Calculated properties

crystal & symmetry & system & method & remark & defect formation energy [eV] \\
\hline
GaAl$_4$P$_4$As & Cm, #8 & Al$_{P}$[0] center (site 2 of 4), relative to the pure elements, supercell of 30 atoms & LDA & doubtful & 4.4 \\